Crystal  System  Theory  Remark  log10(k∞,max/s⁻¹) at 200 °C  log10(k∞,max/s⁻¹) at 300 °C  log10(k∞,max/s⁻¹) at 400 °C
the gas-phase reaction GaCl2(hfac) → GaCl2 + hfac  hfac: hexafluoroacetylacetonato  a collision-limit estimate on CCSD(T)//PBE0-D3(BJ)  not checked against measurements  -27.0  -18.6  -12.7
gas-phase reaction Zr(NMe2)2 → Zr(NMe2) + NMe2  -  a collision-limit estimate on ωB97M(2)//PBE0-D3(BJ)  not checked against measurements; a ground state's spin is unsure  -22.1  -14.9  -9.8
gas-phase reaction InH2(CF3) → InH(CF3) + H  -  a collision-limit estimate on r2SCAN-D4//PBE0-D3(BJ)  not checked against measurements  -14.9  -9.4  -5.6
gas-phase reaction Si(SiCl3)(OMe)3 → Si(OMe)3 + SiCl3  -  a collision-limit estimate on PBE0-D3(BJ)  not checked against measurements  -16.8  -10.4  -5.8
the gas-phase reaction Nb(NtBu)(NEtMe)3 → Nb(NtBu)(NEtMe)2 + NEtMe  -  a collision-limit estimate on ωB97M-V//PBE0-D3(BJ)  not checked against measurements  -17.5  -10.8  -6.1
gas-phase reaction Mo(O)Me4 → Mo(O)Me3 + Me  -  a collision-limit estimate on ωB97M-V//PBE0-D3(BJ)  not checked against measurements  5.0  7.5  9.2
the gas-phase reaction AlMe2(NEt2) → AlMe(NEt2) + Me  -  a collision-limit estimate on r2SCAN-D4//PBE0-D3(BJ)  not checked against measurements  -17.1  -10.9  -6.5
gas-phase reaction [Sr(OMe)2]2 → 2 Sr(OMe)2  -  a collision-limit estimate on CCSD(T)//PBE0-D3(BJ)  not checked against measurements  -8.2  -3.3  0.1